crystal  case  theory  theoretical band gap [eV]
Ge2SeTe  sheet  HSE12s  0.87